DFT results

We ran r²SCAN on MnPd3In2 in No. 65 and found that its mean Bader basin volume (Mn) is 11.9 Å³, its mean Bader basin volume (Pd) is 18.6 Å³ and its mean Bader basin volume (In) is 16.1 Å³.